First-principles data

two H trapped at one O vacancy in amorphous InGaZnO4, EF at the CBM, chemical potentials referenced to ½O2 and ½H2 by DFT (r2SCAN) (remark: a learned potential made the glass; not checked against measurements) → standard deviation over sites of the formation energy (charge +2) 0.40 eV
amorphous indium gallium zinc oxide (In:Ga:Zn = 5:1:3 in atomic ratio) with interstitial hydrogen, Fermi level at the conduction band edge, relative to ½H2 by DD-PBE0 (remark: a learned potential made the glass; not checked against measurements) → standard deviation over sites of the formation energy (charge +1) 0.26 eV, standard deviation over sites of the formation energy (charge -1, counting only the hydride at -1) 0.21 eV
substitutional chlorine impurity (Cl_O) in an amorphous oxide of In and Zn in the atomic ratio 1:1, EF at the CBM, chemical potentials referenced to ½Cl2 and ½O2 by hybrid DFT (HSE06) (remark: a learned potential made the glass; not checked against measurements; the sites that gave a value needn't be typical; some sites trap no further electrons; some of its traps are shallow in r2SCAN, and may ionise in a larger cell) → standard deviation over sites of the formation energy (charge -1) 0.81 eV
Cl on O's site in amorphous In-Zn oxide (In:Zn = 1:2), Fermi level at the conduction band minimum, against ½Cl2 and ½O2 by DFT (r2SCAN) (remark: a learned potential made the glass; not checked against measurements; some of its traps are shallow in r2SCAN, and may ionise in a larger cell) → standard deviation over sites of the formation energy (charge -1) 0.87 eV
an O vacancy holding two H in amorphous In-Ga-Zn oxide (In:Ga:Zn = 2:3:1), Fermi level at the conduction band minimum, against ½O2 and ½H2 by DFT (r2SCAN) (remark: a learned potential made the glass; not checked against measurements) → standard deviation over sites of the formation energy (charge +2) 0.53 eV, standard deviation over sites of the formation energy (charge 0) 0.42 eV
F interstitial in amorphous In2O3, Fermi level at the conduction band edge, relative to ½F2 by DFT (r2SCAN) (remark: a learned potential made the glass; not checked against measurements) → standard deviation over sites of the formation energy (charge -1) 0.28 eV
interstitial O in amorphous In-Zn oxide (In:Zn = 1:5), Fermi level at the conduction band minimum, against ½O2 by DFT (r2SCAN) (remark: a learned potential made the glass; not checked against measurements, and a related check on crystals missed) → standard deviation over sites of the formation energy (charge 0) 0.21 eV, standard deviation over sites of the formation energy (charge -2) 0.44 eV
interstitial F in amorphous In-Ga-Zn oxide (In:Ga:Zn = 10:1:1), Fermi level at the conduction band minimum, against ½F2 by DFT (r2SCAN) (remark: a learned potential made the glass; not checked against measurements) → standard deviation over sites of the formation energy (charge -1) 0.29 eV
amorphous indium gallium zinc oxide (In:Ga:Zn = 4:2:3 in atomic ratio) with interstitial oxygen, Fermi level at the conduction band edge, relative to ½O2 by HSE06 (relaxed in HSE06) (remark: a learned potential made the glass; not checked against measurements, and a related check on crystals missed) → standard deviation over sites of the formation energy (charge 0) 0.17 eV, standard deviation over sites of the formation energy (charge -1) 0.37 eV, standard deviation over sites of the formation energy (charge -2) 0.52 eV
oxygen vacancy (V_O) in amorphous gallium zinc oxide with Ga:Zn = 5:1, Fermi level at the conduction band edge, relative to ½O2 by DD-PBE0 (remark: a learned potential made the glass; not checked against measurements) → standard deviation over sites of the formation energy (charge +2) 0.54 eV, standard deviation over sites of the formation energy (charge 0) 0.38 eV
O vacancy holding one H in amorphous Ga-Zn oxide (Ga:Zn = 1:5), EF at the CBM, chemical potentials referenced to ½O2 and ½H2 by HISS (remark: a learned potential made the glass; not checked against measurements) → standard deviation over sites of the formation energy (charge +1) 0.46 eV
an O vacancy in amorphous In-Ga-Zn oxide (In:Ga:Zn = 3:1:1), Fermi level at the conduction band minimum, against ½O2 by HSE06 (relaxed in HSE06) (remark: a learned potential made the glass; not checked against measurements; some of its traps are shallow in r2SCAN, and may ionise in a larger cell) → standard deviation over sites of the formation energy (charge 0) 0.42 eV
amorphous indium gallium zinc oxide (In:Ga:Zn = 2:1:1 in atomic ratio) with interstitial hydrogen, Fermi level at the conduction band edge, relative to ½H2 by DD-PBE0 (remark: a learned potential made the glass; not checked against measurements; some of its traps are shallow in r2SCAN, and may ionise in a larger cell) → standard deviation over sites of the formation energy (charge -1) 0.45 eV
amorphous indium gallium zinc oxide (In:Ga:Zn = 3:2:1 in atomic ratio) with interstitial oxygen, Fermi level at the conduction band edge, relative to ½O2 by HSE06 (relaxed in HSE06) (remark: a learned potential made the glass; not checked against measurements, and a related check on crystals missed) → standard deviation over sites of the formation energy (charge 0) 0.22 eV, standard deviation over sites of the formation energy (charge -1) 0.19 eV, standard deviation over sites of the formation energy (charge -2) 0.20 eV
substitutional fluorine impurity (F_O) in an amorphous oxide of In and Ga in the atomic ratio 1:5, EF at the CBM, chemical potentials referenced to ½F2 and ½O2 by DD-PBE0 (remark: a learned potential made the glass; not checked against measurements; some of its traps are shallow in r2SCAN, and may ionise in a larger cell) → standard deviation over sites of the formation energy (charge -1) 0.41 eV
oxygen vacancy (V_O) in amorphous indium zinc oxide with In:Zn = 5:1, Fermi level at the conduction band edge, relative to ½O2 by DD-PBE0 (remark: a learned potential made the glass; not checked against measurements; some of its traps are shallow in r2SCAN, and may ionise in a larger cell) → standard deviation over sites of the formation energy (charge 0) 0.54 eV
interstitial F in amorphous In-Ga-Zn oxide (In:Ga:Zn = 2:1:2), Fermi level at the conduction band minimum, against ½F2 by DD-PBE0 (remark: a learned potential made the glass; not checked against measurements) → standard deviation over sites of the formation energy (charge -1) 0.23 eV
substitutional fluorine impurity (F_O) in an amorphous oxide of In and Ga in the atomic ratio 1:2, EF at the CBM, chemical potentials referenced to ½F2 and ½O2 by DD-PBE0 (remark: a learned potential made the glass; not checked against measurements; some sites trap no further electrons) → standard deviation over sites of the formation energy (charge +1) 0.36 eV
substitutional chlorine impurity (Cl_O) in an amorphous oxide of In and Ga in the atomic ratio 2:1, EF at the CBM, chemical potentials referenced to ½Cl2 and ½O2 by HSE06 (relaxed in HSE06) (remark: a learned potential made the glass; not checked against measurements; some sites trap no further electrons) → standard deviation over sites of the formation energy (charge +1) 0.31 eV
amorphous indium gallium zinc oxide (In:Ga:Zn = 1:1:4 in atomic ratio) with interstitial hydrogen, Fermi level at the conduction band edge, relative to ½H2 by HSE06 (relaxed in HSE06) (remark: a learned potential made the glass; not checked against measurements) → standard deviation over sites of the formation energy (charge +1) 0.22 eV, standard deviation over sites of the formation energy (charge -1, counting only the hydride at -1) 0.31 eV
O vacancy with two H inside, in amorphous GaZnO (cation ratio Ga:Zn = 1:1), EF at the CBM, chemical potentials referenced to ½O2 and ½H2 by DFT (r2SCAN) (remark: a learned potential made the glass; not checked against measurements) → standard deviation over sites of the formation energy (charge +2) 0.50 eV, standard deviation over sites of the formation energy (charge 0) 0.36 eV
one N atom replacing one O atom in a-Ga2O3, EF at the CBM, chemical potentials referenced to ½N2 and ½O2 by DFT (r2SCAN) (remark: a learned potential made the glass; not checked against measurements, and a related check on crystals missed; a single hole may be bound too weakly) → standard deviation over sites of the formation energy (charge 0) 0.20 eV
oxygen vacancy (V_O) in amorphous gallium zinc oxide with Ga:Zn = 1:2, Fermi level at the conduction band edge, relative to ½O2 by hybrid DFT (HSE06) (remark: a learned potential made the glass; not checked against measurements) → standard deviation over sites of the formation energy (charge +2) 0.54 eV, standard deviation over sites of the formation energy (charge 0) 0.32 eV
amorphous indium gallium zinc oxide (In:Ga:Zn = 1:3:6 in atomic ratio) with interstitial oxygen, Fermi level at the conduction band edge, relative to ½O2 by hybrid DFT (HSE06) (remark: a learned potential made the glass; not checked against measurements, and a related check on crystals missed) → standard deviation over sites of the formation energy (charge 0) 0.24 eV, standard deviation over sites of the formation energy (charge -2) 0.32 eV